DFT results

* β-phase Ga2O3(010) surface after hydroxylation, with areal densities of 5.8 nm⁻² for terminal OH and 5.8 nm⁻² for bridging OH, reaction O-GaMe2* → O-Ga(CH2)* + CH4 (hydrogen transfer between ligands; following O-H* + GaMe3 → O-GaMe2* + CH4; the grafted Ga is bonded to one O and one OH of the surface), 1.37 nm² supercell: r2SCAN+rVV10 (remark: not checked against measurements; a lower path may exist; other bonds change too) activation barrier 2.74 eV, reverse activation energy from the adsorbed products 2.62 eV
* the gas-phase dissociative ionization e⁻ + IrCp(CO)(N2) → Ir(CO)(N2)⁺ + Cp + 2 e⁻: ωB97M-V//ωB97X-D3(BJ) (remark: not checked against measurements; far from the other functionals) minimum energy thermochemically required for the reaction at 0 K 11.51 eV
* ZnInGaO4 (R3m), vacancy on Ga's site, ordered model, charge -3, no free-carrier scattering, averaged over directions: PBEsol (partly with r2SCAN force constants) + T-matrix and Boltzmann transport (remark: the same calculation in r2SCAN missed its lab check on dopants that give free carriers; the defect's scattering is probably a little low; the real, disordered material conducts heat much less well; a lower structure may have been missed; this charge state may not be the stable one) n_defect for a 10% reduction in κL at 300 K 1.9e+19 cm^-3, n_defect for a 50% reduction in κL at 300 K 3.2e+20 cm^-3
* uncovered (110) face of molybdenum, C atom (in CO; bonded to O, and to 3 Mo of the surface) of the adsorbed product of the step W(CO)6 → W(CO)5* + CO*, θ = 0.89 nm⁻²: r2SCAN on r2SCAN+rVV10 geometries (remark: the product may have lower forms) Q_Bader of C (ground state) 0.04 e, C Bader charge (core-hole state, incl. hole charge) -0.54 e, number of electrons gained by the adsorbate on core-hole formation from Bader analysis, which overestimates the charge transfer 1.11
* AlN(10-10), with one NH2 on each top Al and one H on each top N, surface N atom (bonded to H and Al, and to Hf of the adsorbate; accepting an H bond from N, donating an H bond to N; level with the adsorbate-free surface's top heavy atom) beside the adsorbed product of the step N-H* + HfCl4 → N-HfCl3* + HCl, coverage 1.08 per nm²: PBEsol ΔSCF on r2SCAN+rVV10 geometries (remark: its lab check passed, but had no case like this; the product may have lower forms) N 1s XPS binding energy referred to the vacuum level of the surface before adsorption and calibrated to a single measured peak 400.79 eV, XPS chemical shift of N 1s from the substrate component -0.15 eV
* gas-phase dissociative electron attachment e⁻ + GaCpMe → GaCp + CH3⁻: PBE0-D3(BJ)//ωB97X-D3(BJ) (remark: not checked against measurements) minimum energy thermochemically required for the reaction at 0 K 0.39 eV
* InBr3 bound to hydroxylated α-Al2O3(0001), areal density of bridging OH 15.3/nm², coverage 0.73 × 10¹⁴ cm⁻², molecular state: r2SCAN+rVV10 (remark: not checked against measurements; counts from the monomer, though the vapour can be largely dimers) ΔE_ads (negative means binding) -2.45 eV
* Si(100)-(2×1), with one H on each dimer atom, reaction Si-H* + RuCpEt(CO)2 → Si-Ru(C5H5)(CO)2* + C2H6 (RuCpEt(CO)2 = dicarbonyl(cyclopentadienyl)(ethyl)ruthenium), 1.18 nm² cell: r2SCAN+rVV10 (remark: this method missed its lab check on barriers; a lower path may exist) energy barrier with respect to the adsorbed state 2.04 eV, TS energy relative to separated reactants 1.53 eV
* amorphous 10:1:1 indium-gallium-zinc oxide, O atom (bonded to 2 In and 1 Ga; 2.67 Å from the defect) at interstitial H (charge -1; as H on metal; nearest metals In at 1.8 Å, In at 1.9 Å, Ga at 3.1 Å, Ga at 3.3 Å and In at 3.3 Å): LAK on r2SCAN geometries (remark: such values missed their lab check; a learned potential made the glass; usually not the lowest form at this charge; includes a lasting rearrangement of the glass) C_Q(¹⁷O) 4.29 MHz
* gaseous Pd(MeCp)2: ωB97M-V//PBE0-D3(BJ) (remark: a ground state's spin is unsure) ES − ET 1.9 kJ mol⁻¹
* baddeleyite-type hafnium oxide, cobalt in an interstitial position, total magnetization (μB): 1 for q = -2, 0 for q = -3: DD-r2SCAN (remark: one charge is never the lowest (negative U); may be a broken-symmetry spin state; such values missed their lab check) Franck–Condon shift dFC in charge state -2, from the geometry of charge state -3 0.86 eV, HR factor, q = -2, starting at the q = -3 geometry 28, accepting-mode phonon energy ħΩ for charge state -2, along the -2/-3 configuration coordinate 24 meV, Franck–Condon shift dFC in charge state -3, from the geometry of charge state -2 0.86 eV, HR factor, q = -3, starting at the q = -2 geometry 27, accepting-mode phonon energy ħΩ for charge state -3, along the -2/-3 configuration coordinate 25 meV
* reaction Rh(acac)2* + O* → Rh(acac)* + CH3C(O)2CHC(CH3)O* on Rh(111), acac: acetylacetonate: RPBE//rev-vdW-DF2 (remark: close to its periodic image, so may depend on the cell's size; DFT didn't follow the whole path) activation barrier with respect to the separately adsorbed reactants 1.89 eV
* gas-phase dissociative electron attachment e⁻ + Zr(CH2Ph)Cl3 → ZrCl3⁻ + CH2Ph: PBE0-D3(BJ)//ωB97X-D3(BJ) (remark: not checked against measurements; a ground state's spin is unsure) minimum energy thermochemically required for the reaction at 0 K 1.35 eV
* zinc-blende Si0.5Ge0.5 (F-43m), boron atom occupying a silicon lattice site paired with a silicon vacancy defect, an ordered alloy, charge -1, Cs symmetry, local vibrational mode: the highest of 3, mainly a stretch of Ge-B: HSE06 at r2SCAN's lattice (remark: another spin is lower in r2SCAN) harmonic vibrational frequency (64-site supercell, single k-point) 577 cm-1
* Si–O bond cleavage in Si(OH)3-OH by H3PO4 with H3O⁺ in aqueous solution, with 3 extra water molecules treated explicitly, 1 mol L⁻¹ preassembled etchant, via an associative pathway: ωB97M-V/C-PCM//B3LYP-D4 (remark: this method missed its lab check) free energy of activation ΔG_act (25 °C, max. rise from reactants or any prior minimum) 47.9 kJ mol⁻¹, log10 of the per-bond transition state theory rate in s⁻¹ at 25 °C with 1 M preformed etchant complex 4.4
* Ta((CH3)3CN)(N(CH3)2)(NH3) adsorbed on N-terminated ε-TaN(10-11): r2SCAN+rVV10//rev-vdW-DF2 (remark: the same calculation in rev-vdW-DF2 missed its lab check) reaction energy to form it from solid tantalum and gaseous CH4, NH3 and H2 0.52 eV
* the gas-phase dissociative electron attachment e⁻ + NiCl2(OH2) → NiCl(OH2)⁻ (as loosely held pieces) + Cl: r2SCAN-D4//ωB97X-D3(BJ) (remark: not checked against measurements; a ground state's spin is unsure) minimum energy thermochemically required for the reaction at 0 K 2.93 eV
* amorphous 2:1:1 indium-gallium-zinc oxide, H atom (of a hydroxyl; nearest O at 0.986 and 1.80 Å; its O has In at 2.22 Å (which has 5 O), In at 2.30 Å (6 O), In at 2.45 Å (6 O)) at interstitial H (charge +1; as a hydroxyl; nearest metals In at 2.6 Å, Ga at 2.6 Å, In at 2.6 Å, Ga at 2.6 Å and In at 2.9 Å): LAK on r2SCAN geometries (remark: such values missed their lab check, which had only other elements; a learned potential made the glass; includes a lasting rearrangement of the glass) nuclear quadrupole coupling constant C_Q of ²H 0.231 MHz, ηQ 0.11
* gas-phase reaction Ru(Me-amd)3 → Ru(Me-amd)2 + Me-amd, Me-amd: N,N'-dimethylacetamidinato: ωB97M-V//PBE0-D3(BJ) (remark: not checked against measurements) bond dissociation enthalpy at 298 K 263.9 kJ mol⁻¹, reaction free energy at 298 K and 1 bar 203 kJ mol⁻¹, reaction free energy at 500 K and 1 bar 158 kJ mol⁻¹, reaction free energy at 700 K and 1 bar 112 kJ mol⁻¹
* gas-phase dissociation BH(OtBu) → B(OtBu) + H: ωB97M-V//ωB97X-D3(BJ) (remark: not checked against measurements) dissociation energy at 0 K 2.18 eV
* structure with 2 atomic layers of bcc tantalum (110) sandwiched between fcc copper (111) leads, stacking sequence from the bottom, 14:10:14 surface-cell match, coherency strain at most 2.1%, relative azimuthal rotation of close-packed rows between neighbours 9° then 9°, twin relationship between the leads: PBEsol + Landauer transport (remark: the same calculation in r2SCAN missed its lab check on sharp joins of pure metals; an idealized interface) specific resistance 1.44 fΩ m², average probability of electron reflection 61.6 %, Landauer–Büttiker conductance per unit area 0.4282 ×10¹⁵ S/m²
* cubic Y2O3 (Ia-3), Sr on Y's site, on the 8a site with 6 O neighbours at a mean 2.28 Å, in the growth that favours it most, with chemical potentials relative to the elements of -4.89 eV for Sr and -8.04 eV for Y: r2SCAN with HSE06 band edges (remark: not checked against measurements) E_f(q = +1, EF = E_VBM) 2.13 eV, E_f(q = -1, EF = E_VBM) 2.74 eV, ΔHf (EF = E_VBM + Eg/2) -0.08 eV
* titanium disilicide (Fddd), free-standing 1.07 nm thick (001) film, cell axes a, b, c in order of increasing length, atomic layers: 5, temperature: 300 K, transport direction: [1-10]: PBEsol on rescaled r2SCAN geometries (remark: not checked against measurements; functionals differ widely on its moments) ballistic conductance per unit width for a Fermi level shift of -0.2 eV 4.36 G₀/nm, ballistic conductance per unit width for a Fermi level shift of -0.1 eV 4.47 G₀/nm, ballistic conductance per unit width for a Fermi level shift of +0.1 eV 6.66 G₀/nm, ballistic conductance per unit width for a Fermi level shift of +0.2 eV 7.45 G₀/nm
* gas-phase ion-pair formation e⁻ + Me2CO → CH3CO⁺ + CH3⁻ + e⁻, parent molecule: acetone: ωB97M-V//ωB97X-D3(BJ) (remark: not checked against measurements) minimum energy thermochemically required for the reaction at 0 K 10.45 eV